Calculated properties

ScAg8Zn2 (space group C2/m), (110) facet, 11.9-Å-thick slab by DFT (PBEsol) -> density of states within about 0.2 eV of the Fermi level 0.429 states/eV per atom
CoMnS3 (space group P2_1/m), (100) facet, 11.3-Å-thick slab by PBEsol+SOC -> density of states within about 0.2 eV of the Fermi level 0.557 states/eV per atom, largest spin moment on one atom 2.705 μB, largest orbital moment on one atom, in size 0.027 μB
YZnNiGe2 (space group I-4m2), (100) facet, 6.0-Å-thick slab by HSE06 hybrid DFT (remark: doubtful) -> density of states within about 0.2 eV of the Fermi level 0.366 states/eV per atom
Sc2RuCo (space group P4/mmm), (110) facet, 8.8-Å-thick slab by HSE06 hybrid DFT -> density of states within about 0.2 eV of the Fermi level 0.670 states/eV per atom
Ag8In3 (space group C2/m), (100) surface, 9.0 Å film by DFT-LDA (remark: doubtful) -> density of states within about 0.2 eV of the Fermi level 0.407 states/eV per atom
YZrGe (space group I4/mmm), (001) facet, 7.9-Å-thick slab by r2SCAN meta-GGA -> density of states within about 0.2 eV of the Fermi level 0.970 states/eV per atom
Ir2Ni3 (space group R-3m), (10-11) facet, 4.5-Å-thick slab by r2SCAN meta-GGA -> density of states within about 0.2 eV of the Fermi level 1.236 states/eV per atom, spin polarisation near the Fermi level -40.41 %, largest spin moment on one atom 1.026 μB
CuTiGe (space group Pnma), (010) facet, 7.6-Å-thick slab by DFT-LDA -> density of states within about 0.2 eV of the Fermi level 0.802 states/eV per atom